DFT results

Cd4ZnSe5 (space group I-4)
functional: HSE06 hybrid DFT
energy of formation: -0.8 eV/atom

ZrTi2Co6P6 (space group Fmmm)
functional: SevenNet-0 (machine-learned potential)
energy of formation: -0.9 eV/atom

Cd4Ca3 (space group Immm)
functional: PET-MAD-S 1.6 (machine-learned potential)
energy of formation: -0.3 eV/atom

TaRhSi (space group Pnma)
functional: BEEF-vdW
remark: doubtful: it includes the strain energy of another functional's geometry
energy of formation: -0.8 eV/atom

Mg3Hf2TiPd6 (space group Cmmm)
functional: MACE-MPA-0 (machine-learned potential)
energy of formation: -0.7 eV/atom

PtNb2Te6 (space group C2/m)
functional: BEEF-vdW
energy of formation: -0.4 eV/atom

Hf3ZrBi2As2 (space group P3m1)
functional: r2SCAN meta-GGA
energy of formation: -0.8 eV/atom

Hg2MgS3 (space group Cmc2_1)
functional: DFT (PBEsol)
energy of formation: -0.6 eV/atom

Rh2Ta (space group I4_1/amd)
functional: optB86b-vdW
remark: doubtful: it includes the strain energy of another functional's geometry
energy of formation: -0.6 eV/atom

Au6Rb4Cs2Sb3As (space group Pm)
functional: DFT-LDA
remark: doubtful: it includes the strain energy of another functional's geometry
energy of formation: -0.5 eV/atom

MgCd3Ge2 (space group Pn-3m)
functional: DFT (PBEsol)
energy of formation: 0.0 eV/atom

V3TiS8 (space group Immm)
functional: r2SCAN meta-GGA
energy of formation: -1.0 eV/atom